Simulation summary

PbTiTeO₆ (space group P312, no. 149) by PBEsol => static dielectric constant 27
ZnCd₃As₄O₁₄ (space group C2, no. 5) by PBEsol => static dielectric constant 14